According to PBEsol, KLi4NbO5 (P-1, No. 2) (ε_biax = +1.5% in the (001) plane) (remark: doubtful) has an electron band mass of 4.21 m_0.
According to PBE, beta-Si3N4 (P63/m) (-3% uniaxial strain along [1-100], other dimensions held) has an electron band mass of 0.50 m_0. As measured, Si3N4 (amorphous) has an electron mass of 0.5 m_e (film, approximate value).
According to PBE, zinc-blende InP (F-43m) (-1% biaxial strain in the (001) plane) has an electron band mass of 0.04 m_0. As measured, unstrained InP (cubic, F-43m) has an electron mass of 0.08 m_e.
At the PBE level, Sc4N3F3 (C2, No. 5) (+1% axial strain in the [100] direction) shows an electron band mass of 1.87 m_0.
According to PBE, ordered Hf0.75Zr0.25O2 (P-4m2, No. 115) has an electron band mass of 1.01 m_0.
At the PBE level, gamma-CuBr (F-43m) (-1% biaxial strain in the (111) plane) shows an electron band mass of 0.13 m_0. In experiments on unstrained CuBr (cubic (Td), F-43m), the electron mass is 0.25 m_e (single crystal).
According to PBE, ordered Sc0.8Ga0.2N (C2/m, No. 12) has an electron band mass of 0.31 m_0.
At the SCAN level, Zn3InAlO6 (R3m, No. 160) shows an electron band mass of 0.22 m_0.
At the PBE level, Ba2ZrTiO6 (Pmm2, No. 25) (6 GPa) (remark: doubtful) shows an electron band mass of 0.90 m_0.
At the optB88-vdW level, rock-salt CaS (ε_biax = -0.75% in the (001) plane) (remark: doubtful) shows an electron band mass of 0.42 m_0.
At the GLLB-SC level, MgGeP2 (I-42d) (on the lattice of MgSiP2) shows an electron band mass of 0.37 m_0.
According to PBEsol, Sc2InN3 (P-3m1, No. 164) has an electron band mass of 0.34 m_0.
According to PBEsol, YTaO4 (P-4m2, No. 115) (remark: doubtful) has an electron band mass of 0.65 m_0.
At the LDA level, SiO2 (P1, No. 1) shows an electron band mass of 2.91 m_0. As measured, SiO2 (amorphous) has an electron mass of 0.5 m_e (film, tunnelling effective mass, thermally grown thin oxide, Fowler-Nordheim tunnelling).
According to PBEsol, BaSr2Hf3O9 (P4/mmm, No. 123) has an electron band mass of 0.46 m_0.
According to PBE, a sheet of PbO (-2.4% uniaxial strain in its plane, at right angles to a shortest lattice vector) has an electron band mass of 0.39 m_0.